Simulation summary

1. Ge1 Sb2 Te4, 2D sheet: GGA-PBE E_vac − E_CBM 4.1 eV
2. Bi3 Sb1 Te6 [Cm], 2D sheet, 1 ML: PBE+D3 E_vac − E_CBM 4.3 eV